{"formula": "H2S adsorbate on a fluorinated wurtzite-type ZnO(10-10) slab, 11.9 F atoms/nm²", "case": "adsorbed as the whole molecule, 0.75 per square nanometre", "xc": "r²SCAN+rVV10", "remark": "not checked against measurements; the surface is metastable, as it has a lower form; a bond of the surface opens", "adsorption energy (negative if bound) [eV]": -0.85}
{"formula": "reaction TaCl5(g) + 9/2 SiH3CH3(g) → TaSi2(s) + 5/2 SiCl2(g) + 27/4 H2(g) + 9/2 CH3(g)", "xc": "r²SCAN+rVV10//rev-vdW-DF2", "remark": "this method missed its lab check, putting depositions too far uphill", "electronic reaction energy [eV]": 11.96, "reaction free energy with each gas at 1 bar (200 °C) [eV]": 6.01, "reaction free energy with each gas at 1 bar (300 °C) [eV]": 4.95, "reaction free energy with each gas at 1 bar (400 °C) [eV]": 3.87}
{"formula": "Cu", "sg": "Fm-3m", "case": "Al-Si pair (Al on Cu's site and Si on Cu's site), 108-site supercell, 4.40 Å apart, on lattice sites 4.37 Å apart, sharing 2 host neighbours", "xc": "PBEsol on rescaled r²SCAN geometries", "remark": "the same calculation in r2SCAN missed its lab check on indium's pairs in Cu and Ag; may not be converged with the k-mesh", "binding energy (positive if they attract) [eV]": -0.006}
{"formula": "zinc-blende AlSb", "case": "point defect Si_{i}", "xc": "r²SCAN+rVV10 with HSE06 band edges", "remark": "a lower state may be missing; a charge may not be stable; a further charge may be stable", "lowest stable charge [e]": -2}